compound, space group, system, method, remark, "change in the work of rigid separation from the pure host value, per arsenic atom [eV]", σ_max of the rigid traction–separation curve (estimated at the r²SCAN peak position) [GPa], "peak traction change Δσ_max/σ_max,0 relative to the pure crystal (estimated at the r²SCAN peak opening) [%]"
MoSi2, "I4/mmm, #139", "(001) cleavage through a layer of substitutional As on Si sites, C11b structure, 2.44 As per nm² or 1 per 4 primitive cells of the plane, neutral cell, cut between atomic planes 1.33 Å apart, with Si outermost on both sides", PBEsol on rescaled r2SCAN geometries, not checked against measurements, -1.47, 33.3, -7.1